Computed values

When the reaction Ru(cymene)(tmm)(g) + 4 CH3CH(CH3)OH(g) → Ru(s) + 4 CH3C(CH3)O(g) + 7 C2H4(g) (cymene: p-cymene, tmm: trimethylenemethane) is calculated with optB88-vdW//rev-vdW-DF2 (remark: this method missed its lab check, putting depositions too far uphill), the electronic energy change of the reaction, ΔE is 4.66 eV, the Gibbs free energy of reaction at 200 °C and 1 bar partial pressure of each gas is -1.16 eV, the Gibbs free energy of reaction at 300 °C and 1 bar partial pressure of each gas is -2.22 eV and the Gibbs free energy of reaction at 400 °C and 1 bar partial pressure of each gas is -3.28 eV.